Calculated properties

oxygen interstitial close to the amorphous ZrO$_2$/amorphous Al$_2$O$_3$ interface, 2.7 Å from interface 1 inside amorphous Al$_2$O$_3$, coordinated by 1 Al + 1 O in the +2 charge state and by 2 Al + 1 Zr in the -2 state by TASK (remark: one site in one model; one charge is only metastable; not converged with the cell's size; its depth differs with its charge; the same calculation in HSE06 missed its lab check) -> (0/-1) charge transition level above the a-ZrO$_2$ VBM -0.04 eV